Calculated properties

conversion of adsorbed MoCl4 and adsorbed silicon into adsorbed MoCl3 and adsorbed SiCl on Mo(321)
functional: r2SCAN+rVV10//rev-vdW-DF2
remark: the same calculation in rev-vdW-DF2 missed its lab check; close to its periodic image, so may depend on the cell's size; a reactant or product has no intact minimum
barrier height from the separately adsorbed reactants: 1.57 eV

reaction Ru(hfac)2* + O* → Ru(hfac)* + CF3C(O)2CHC(CF3)O* on Ru(0001), hfac: hexafluoroacetylacetonate
functional: rev-vdW-DF2
remark: this method missed its lab check; close to its periodic image, so may depend on the cell's size; only an estimate, as no saddle converged
barrier height from the separately adsorbed reactants: 3.25 eV